Simulation summary

formula	case	theory	remark	mean bond length in cation plane 1 from each surface, averaged over both sides [Å]	mean bond length in cation plane 2 from each surface, averaged over both sides [Å]	mean bond length in cation plane 3 from each surface, averaged over both sides [Å]
unsupported (010) nanosheet comprising 6 cationic layers of m-HfO2 (P21/c)	uncapped, lattice free to relax in plane, pre-relaxation areas	r²SCAN+rVV10	not checked against measurements	2.069	2.120	2.114